First-principles data

zircon-type ScPO4, +2.4% uniaxial strain parallel to [100]; MACE-MPA-0 (machine-learned potential); strain energy E_s 3.396 meV atom⁻¹; stress along the uniaxial loading direction (positive for tension) 3.956 GPa
PbO in Fm-3m; AM05; G_VRH 40.49 GPa; Young's modulus (Voigt–Reuss–Hill average) 106.0 GPa; elastic modulus C11 168.2 GPa; elastic modulus C12 54.66 GPa; elastic modulus C44 32.21 GPa; Poisson's ratio from the Hill-averaged bulk and shear moduli 0.309
GaAl2P3 in P3m1; GLLB-SC; calculated band-gap energy 2.67 eV
KMnVF6 in P312, trigonal, biaxial ε_∥ = -3%, (0001) plane; HLE16; largest on-site spin moment 4.727 μ_B
Lu2NO in R-3m, rhombohedral, fixed Sc2NO cell; GGA-PBEsol; average nearest-neighbor distance 2.214 Å; average distance from the Lu site to its 6 nearest neighbors 2.224 Å
HgCd2S2Se in R3m, rhombohedral, fixed HgZn2S2Se cell; HSE; calculated E_g^dir 1.229 eV
MnFe in P-6m2, hexagonal, 64% unlike-species pairs, P-6m2 ordering; r²SCAN; magnetic moment per atom 3.22 Bohr magnetons per atom
Zr2N2Te in P-3m1; GGA-PBEsol; volume 16.3 Å³/atom
Cd2Pb2SeTe3 in Fmm2; GGA-PBEsol (remark: doubtful); hole eff. mass (directional harmonic avg.) 0.521 mₑ
ordered PbS0.75Te0.25 in Cmmm, orthorhombic; MGGAC; calculated E_g^dir 0.560 eV
ordered Sn0.5Ge0.5 in P63mc, hexagonal; MS2; DOS within ~0.2 eV of E_F 0.024 states/eV per atom
μ-Nb6Co7 in R-3m; PBEsol+DMFT; largest lasting magnetic moment of any d shell in the paramagnetic regime 0.386 μ_B; instantaneous d-shell moment (maximum over sites) 1.751 μ_B; mass enhancement m*/m 1.330
GaBN2 in P3m1, -1% biaxial strain in the (0001) plane; MVS; hole eff. mass (directional harmonic avg.) 0.697 mₑ
Mg2La2Sb2P in I4/mmm, tetragonal; MACE-MPA-0 (machine-learned potential) (remark: without LO-TO splitting); highest Γ-point phonon frequency 519 cm-1
ordered SnSe0.5Te0.5 in Pmn21, orthorhombic, +1.6% uniaxial strain parallel to [100]; r2SCAN+rVV10; conduction-band effective mass 0.22 mₑ
Si7C5Ge2 in R3m; r2SCAN+rVV10; calculated band-gap energy 0.00 eV